Task: estimate the DFT (r2SCAN) result for AgSbS2 (Pnma) (biaxial ε∥ = +1%, (010) plane).
Answer: directional harmonic mean hole mass ⟨1/mh*⟩⁻¹ 1.769 m0, E_strained − E_unstrained 0.915 meV/atom and average in-plane stress (tensile positive) 0.666 GPa

Q: What does DFT (r2SCAN) give for NiPd2Fe (P4/mmm) (biaxial ε∥ = +1%, (001) plane)?
A: The average in-plane stress (tensile positive) is 1.795 GPa.

Task: estimate the r2SCAN+D3(BJ) result for RbHg4Bi3 (P4/mmm).
Answer: computed E_gap 0.00 eV

Task: estimate the SevenNet-0 (machine-learned potential) result for Pd5Au2Cu (I4/mmm) (under uniaxial strain of +0.75% in the [100] direction).
Answer: volume 15.7 Å³ per atom